Computed values

Ni₂ZnP (space group Pnma, orthorhombic); r²SCAN; formation energy -0.39 eV/atom
Na3GaS3 (space group P21/c); r²SCAN; formation energy -1.24 eV/atom
Ti₂ON₂ (space group Cmc2₁, orthorhombic); r2SCAN+rVV10; formation energy -2.04 eV/atom
Zn₂SeS (space group P-4m2, tetragonal), spin polarization neglected; r²SCAN; formation energy -0.91 eV/atom
Ag2Te2Se (space group R-3m); r2SCAN+rVV10; formation energy -0.01 eV/atom
Mn5Si4O14 (space group P-1); r2SCAN+U; formation energy -2.56 eV/atom
NaLi₃GeO₄ (space group I4/m, tetragonal); r²SCAN; formation energy -2.08 eV/atom
Nd2PdTe3 (space group Pnma); r2SCAN+rVV10; formation energy -1.48 eV/atom
BiGa₂Se₄ (space group P4/nnc, tetragonal); r²SCAN; formation energy -0.64 eV/atom
HfZr5C5 (space group C2/m); r²SCAN; formation energy -0.94 eV/atom
Nd₃TaO₄Cl₆ (space group P6₃/m, hexagonal); r2SCAN+rVV10; formation energy -3.09 eV/atom
2H-CuScO₂; r2SCANh; formation energy -2.64 eV/atom
Mg₂BN₂Br (space group C2/c, monoclinic); r²SCAN; formation energy -1.27 eV/atom
YAlSe₃ (space group Pm, monoclinic); r2SCAN+rVV10; formation energy -1.57 eV/atom
HfZr₄N₅ (space group R-3m, rhombohedral); GGA-PBEsol; formation energy -1.93 eV/atom
ZrSnTe (space group P4/nmm, tetragonal); r2SCAN+rVV10; formation energy -0.83 eV/atom